Simulation summary

glassy InGaZnO4, O atom (neighbours Ga at 1.94 Å (which has 4 O), In at 2.25 Å (4 O), In at 2.27 Å (4 O), In at 2.27 Å (6 O); 2.82 Å from the defect) at an O vacancy (charge +1; the missing O was bonded to 2 In and 1 Zn; nearest metals In at 1.9 Å, In at 2.2 Å, Zn at 2.5 Å, Ga at 3.4 Å and Ga at 3.6 Å) | HSE06 on r2SCAN geometries (remark: a learned potential made the glass; this form is never the stable one in HSE06) | net s spin on the atom (in its PAW sphere): 0.016 electrons | net p spin on the atom (in its PAW sphere): 0.123 electrons
cleavage of the Si–N bond in the silicon nitride model cluster Si(NH2)3-N(SiH3)2 by aqueous OH⁻ in the presence of N(CH3)4⁺, 3 further explicit waters, etchant at 1 mol/L, its parts already together, associative path | ωB97M-V/C-PCM//B3LYP-D4 (remark: this method missed its lab check; the change with temperature is unreliable; ωB97M-V's Si-N barriers are far below those from measured etch rates) | log10 of the Eyring rate per bond in s⁻¹ (80 °C, 1 mol/L of preassociated etchant): 2.8
amorphous SiO2 with 4.1 OH per nm², reaction [C2H3O2]* + HfCpCl3 → Cl* + [C2H3O2]Hf(C5H5)Cl2 (HfCpCl3 = trichloro(cyclopentadienyl)hafnium) at a full inhibitor layer of acetic acid (bound by AcOH + OH* → C2H3O2* + H2O; 3.4 per nm²), less one molecule per cell,, 1.45 nm² cell | r2SCAN+rVV10 (remark: an unconfirmed saddle; one patch of a glass that a learned potential made; the slab has a lower form) | reacting Hf-O distance at the transition state: 2.62 Å | reacting Cl-Si distance at the transition state: 2.60 Å | reacting Hf-Cl distance at the transition state: 2.53 Å | reacting O-Si distance at the transition state: 1.78 Å
(2×1)-reconstructed Si(100) surface with one Si–NH2 and one Si–H per dimer, all Si–NH2 on the same side of the row, N atom (in C9H24HfN3; bonded to 2 C and Hf; one of 3 alike) of the adsorbed product of the step N-H* + Hf(NEtMe)4 → N-Hf(NEtMe)3* + HNEtMe, coverage 0.85 per nm² | HSE06 ΔSCF on r2SCAN+rVV10 geometries (remark: its lab check passed, but had no case like this; the product may have lower forms) | core-level N 1s binding energy (from the vacuum level of the adsorbate-free surface, calibrated to one measured line): 401.49 eV
m-hafnium(IV) oxide, Co atom occupying a Hf lattice site, net spin 5 μB at charge 0 and 4 μB at charge -1 | HISS (remark: the same atoms are lower as another defect; such values missed their lab check) | emission width at 0 K (electron capture at charge 0): 0.55 eV
unsupported (001) nanosheet comprising 6 cationic layers of t-Hf0.5Zr0.5O2 (P42/nmc), indexed on a 3.6 × 3.6 × 5.2 Å cell, Hf and Zr in alternate planes, 1×2 cell, bare | r2SCAN+rVV10 (remark: not checked against measurements; it may have no barrier to the lower form; only metastable) | surface stress along the cell's 5.06 Å edge (positive if tensile): 2.04 N/m | surface stress perpendicular to the cell's 5.06 Å edge (positive if tensile): 2.14 N/m | magnitude of the shear surface stress along the cell's 5.06 Å edge: 5.99 N/m
AlAuY (Pnma), r2SCAN structure, axes b < a < c | r2SCAN+SOC + Boltzmann transport with a constant mean free path (remark: not checked against measurements) | transverse orbital magnetoresistance Δρ/ρ (averaged over three axes, with field times mean free path at 100 T nm): 2.8 % | transverse orbital magnetoresistance Δρ/ρ (averaged over three axes, with field times mean free path at 1000 T nm): 76 % | longitudinal orbital magnetoresistance Δρ/ρ (averaged over three axes, with field times mean free path at 100 T nm): 0.87 % | longitudinal orbital magnetoresistance Δρ/ρ (averaged over three axes, with field times mean free path at 1000 T nm): 16 %
TiN(111), with a full layer of NH in the places of the next N, C atom (in C6H18HfN3; bonded to 3 H and N; one of 6 alike) of the adsorbed product of the step N-H* + Hf(NMe2)4 → N-Hf(NMe2)3* + HNMe2, coverage 1.08 per nm² | r2SCAN on r2SCAN+rVV10 geometries (remark: an idealized termination; the product may have lower forms; the hole is probably overscreened in this small cell) | Bader charge of C (with the core hole, counting its charge): -0.75 e | adsorbate's gain of Bader electrons with the core hole (which overstates the charge transfer): 0.37
clean RuAl(110), surface Al atom (bonded to 6 Ru and 4 Al, and to Zr of the adsorbate; level with the adsorbate-free surface's top heavy atom) beside intact adsorbed Zr(NMe2)4, coverage 1.00 per nm² | r2SCAN+rVV10 | shortest bond length Al-Ru: 2.54 Å | longest bond length Al-Ru: 2.64 Å | shortest bond length Al-Al: 2.85 Å | longest bond length Al-Al: 3.00 Å | bond length Al-Zr (to the adsorbate): 3.12 Å
SiC (carborundum) (F-43m), intrinsic-type stacking fault on the (111) plane, under 3% compressive strain along the plane's normal, counting the work against that constant stress, repeated every 49 Å | r²SCAN (remark: not checked against measurements; a shift away from the gap comes only from the repetition; not converged with the faults' spacing) | theoretical band gap narrowing: 0.008 eV | valence band edge relative to the perfect crystal's: 0.021 eV | conduction band edge relative to the perfect crystal's: 0.013 eV
reaction Co(tmeda)Cl2* → Co(CH3N(CH2)CH2CH2N(CH3)CH3)Cl2* + H* on Co/Si-terminated CoSi(100), tmeda: tetramethylethylenediamine | optB88-vdW//rev-vdW-DF2 (remark: the same calculation in rev-vdW-DF2 missed its lab check; the barrier may be far too high, as the path may not begin at the reactant's lowest pose) | activation barrier from the adsorbed reactant: 1.27 eV | energy of the transition state relative to the gas-phase reactant: -2.39 eV
interstitial Mo in amorphous Si4O5N2, charge +3, Fermi level at mid-gap, mean over cells' lowest sites | PBEsol on r2SCAN geometries (remark: not checked against measurements; a learned potential made the glass) | solution energy (against bulk Mo): 7.59 eV | solution energy (against a free Mo atom): 0.47 eV
one added water molecule (whole or as two hydroxyls) in amorphous In-Ga-Zn oxide (In:Ga:Zn = 1:3:6), at a site beside a void where it rests at charge 0 as two hydroxyls, with O bonded to Ga at 1.94 Å, Zn at 1.97 Å, Zn at 2.25 Å, and O bonded to Zn at 1.95 Å, Zn at 1.97 Å, Fermi level at the conduction band minimum, against water vapour | HSE (remark: a learned potential made the glass; not checked against measurements, and a related check on crystals missed; without dispersion; one site in one model) | formation energy (charge 0): -0.60 eV
wurtzite AlN alloyed with Zn and Hf at 12.5% and 12.5% of the cation sites, respectively, stress-free, one quasi-random Al36Zn6Hf6N48 cell | GGA-PBEsol (remark: the same calculation in r2SCAN+rVV10 missed its lab check) | electromechanical coupling kt²: 14.7 %
step with initial state cyclo[C(C(CH)(CH3))CHCHC(CH3)CHCH]* and final state cyclo[C(C(C)(CH3))CHCHC(CH3)CHCH]* + H* on Ru (0001) | harmonic transition-state theory on r2SCAN+rVV10//rev-vdW-DF2 (remark: the same calculation in rev-vdW-DF2 missed its lab check on barriers) | log10 of the forward rate constant in s⁻¹ (200 °C): 10.3 | log10 of the forward rate constant in s⁻¹ (300 °C): 10.9 | log10 of the forward rate constant in s⁻¹ (400 °C): 11.2 | log10 of the backward rate constant in s⁻¹ (300 °C, per site at unit coverages): 7.7
amorphous 2:1:1 indium-gallium-zinc oxide, O atom (bonded to 1 In, 2 Ga and 1 Zn at 1.88 to 2.28 Å), defect-free, quenched sample 3 | LAK on r2SCAN geometries (remark: such values missed their lab check; a learned potential made the glass) | quadrupole coupling C_Q of ¹⁷O: 2.63 MHz